Simulation summary

Calculations on an interstitial Zn atom (Zn_i) in aluminium arsenide (AlAs) with r²SCAN yield a Zn–Al nearest-neighbour bond length for charge 0 of 2.53 Å.